Calculated properties

formula, space group, method, polycrystalline longitudinal elastic wave velocity vl [km/s], transverse sound velocity vt of the polycrystalline aggregate [km/s], Debye temperature from elastic constants [K]
ordered In0.75Al0.25Sb0.75As0.25, #6, PET-OMAD-S (machine-learned potential), 3.724, 2.023, 212.7
double perovskite Ba2ScTaO6, #225, GGA-PBEsol, 6.444, 3.751, 516.5